[r²SCAN+rVV10] La2ScTe2S2 (I4/mmm): atomic volume = 27.1 Å³/atom
[r2SCAN] ZrTi2NiPd3As4 (Pm): shortest Ni–As bond length = 2.32 Å, shortest Pd–As bond length = 2.41 Å, shortest Ti–As bond length = 2.53 Å, shortest Zr–As bond length = 2.74 Å
[r2SCAN] PbAcAg2F8 (P-1): Drude plasma frequency = 0.41 eV, root-mean-square Fermi velocity = 0.37 ×10⁵ m/s, ρ_0 × λ = 119 ×10⁻¹⁶ Ω m², min. plasma freq. = 0.30 eV, ħω_p (max) = 0.50 eV, product of resistivity and electron mean free path along the most favourable axis = 80.2 ×10⁻¹⁶ Ω m²
[r²SCAN+U] RbK2NpBr6 (P21/c): calculated bandgap energy = 2.85 eV
[r²SCAN shifted to the HSE06 gap] La2GaSbO7 (Imma): a-axis refractive index at 589 nm = 2.05, refractive index for 589 nm light polarised parallel to the b-axis = 2.02, n (E ∥ c, λ = 589 nm) = 2.03
[r²SCAN+U] ordered spinel LiFe5O8: energy above the convex hull = 0.0 meV atom⁻¹, theoretical density = 4.74 g/cc; vs expt.: density = 4.752 g/cm³ (inverse spinel)
[r2SCAN] Ba2YO4 (I4/mmm): ρλ figure of merit along the worst transport axis = 47.3 ×10⁻¹⁶ Ω m², current spin polarisation P = -100 %
[r2SCAN] Pt2SbS4 (I41/a): elastic stiffness C16 = 20.3 GPa
[r2SCAN] RbNa2Si17 (Fd-3m): formation energy = -0.04 eV atom⁻¹
[r2SCAN] ZnRu2O6 (P321): per-atom electron population of the occupied Zn(3d) states = 9.9, centre of gravity of the occupied Zn 3d states with respect to the Fermi energy = -5.38 eV, per-atom electron population of the occupied Ru(4d) states = 5.6, centre of gravity of the occupied Ru 4d states with respect to the Fermi energy = -4.45 eV, per-atom electron population of the occupied O(2p) states = 4.9, centre of gravity of the occupied O 2p states with respect to the Fermi energy = -4.10 eV
[r2SCAN] Mg3Ni2Rh (P-3m1): ρλ figure of merit along the worst transport axis = 18.7 ×10⁻¹⁶ Ω m²
[r²SCAN+rVV10] Dy4Te3S4 (C2/m): K/G = 2.06, speed of longitudinal sound waves = 3.88 km/s, v_t = 2.11 km/s, Debye sound velocity v_D = 2.35 km/s, Debye temp. = 232 K, theoretical minimum κ_L = 0.50 W m-1 K-1
[r2SCAN] Rb3Re2O8 (R-3m): absolute local spin moment on Re including SOC = 0.17 μ_B, net μ_spin (SOC) = 0.97 μB per formula unit
[r2SCAN] CaMg2Rh (Cmcm): Bader partial charge averaged over Ca sites = 1.31 e, Bader partial charge averaged over Mg sites = 1.10 e, Bader partial charge averaged over Rh sites = -3.50 e
[r2SCAN] K4(H3AsO4)(HSO4)2(SO4) (P-1): per-atom electron population of the occupied As(4p) states = 1.3, occupied As 4p band center relative to the valence band maximum = -5.55 eV, per-atom electron population of the occupied S(3p) states = 1.3, occupied S 3p band center relative to the valence band maximum = -5.80 eV, per-atom electron population of the occupied O(2p) states = 4.9, occupied O 2p band center relative to the valence band maximum = -2.81 eV
[r2SCAN] Zr6FeS2 (Pnnm): formation energy = -0.85 eV atom⁻¹
[r2SCAN] Nb2InB (P63/mmc): Bader partial charge averaged over Nb sites = 1.10 e, Bader partial charge averaged over In sites = -0.55 e, Bader partial charge averaged over B sites = -1.66 e
[r2SCAN] BaTiNiP2 (I-4m2): shortest Ni–P bond length = 2.37 Å, shortest Ti–P bond length = 2.37 Å, shortest Ba–P bond length = 3.39 Å
[r²SCAN+rVV10] CsCaNpBr6 (P-31c): calculated smallest direct gap = 1.95 eV, calculated E_gap with SO coupling = 1.76 eV
[r²SCAN+rVV10] Sr2GeSe4 (P21): formation energy = -1.51 eV atom⁻¹
[r²SCAN+rVV10] Rb2CuAs (Cmcm): formation energy = -0.41 eV atom⁻¹
[r2SCAN] YScAu2Ga2 (P-3m1): unscreened Drude plasma frequency ħω_p = 4.32 eV, minimum principal-axis bare plasma energy ħω_p,min = 4.18 eV, energy of the lowest-lying plasmon = 13.19 eV, opaque-surface solar absorptance α_sol = 46 %, light transmittance τ_v of a 10 nm layer = 29 %, spectral width of the hyperbolic regime = 0.00 eV
[r2SCAN] SrMg9In3 (C2/m): atomic volume = 24.5 Å³/atom
[r²SCAN + spin-orbit coupling] Ba2Zn2P3 (C2/m): valence-band spin splitting = 0.00 meV, linear-in-k valence-band spin-splitting parameter = 0.00 eV Å, conduction-band spin splitting = 0.00 meV, conduction-band spin-splitting coefficient α = 0.00 eV Å